When a 3-atom Cu cluster on α-cristobalite SiO2(101) with 4.9 Si-H per nm² is calculated with r²SCAN+rVV10 (remark: this method missed its lab check; reactions weren't searched for, so a lower one may exist), the energy difference E(surface bonds broken) − E(lowest intact form) is -0.73 eV. When Rh_6/NH-TiN(111) (full NH layer on the next N sites) is calculated with r²SCAN+rVV10 (remark: an idealized termination; this method missed its lab check; reactions weren't searched for, so a lower one may exist), the energy difference E(surface bonds broken) − E(lowest intact form) is -1.41 eV. When Sn cluster with 3 atoms on H-covered Si(111), at one H per top Si atom is calculated with r²SCAN+rVV10 (remark: this method missed its lab check; reactions weren't searched for, so a lower one may exist), the energy difference E(surface bonds broken) − E(lowest intact form) is -1.02 eV. We ran r²SCAN+rVV10 on a 6-atom Al cluster on Ru(0001), with a full layer of H in fcc hollows (remark: this method missed its lab check; reactions weren't searched for, so a lower one may exist) and found that its energy difference E(surface bonds broken) − E(lowest intact form) is -0.91 eV. We ran r²SCAN+rVV10 on Ir_3 cluster on monolayer MoS2 (remark: this method missed its lab check; reactions weren't searched for, so a lower one may exist) and found that its energy difference E(surface bonds broken) − E(lowest intact form) is -1.06 eV. When a Ru cluster with 4 atoms on θ-TaN(0001), the next N sites being fully occupied by NH is calculated with PBEsol (remark: an idealized termination; the same calculation in r2SCAN+rVV10 missed its lab check; reactions weren't searched for, so a lower one may exist), the energy difference E(surface bonds broken) − E(lowest intact form) is -0.77 eV.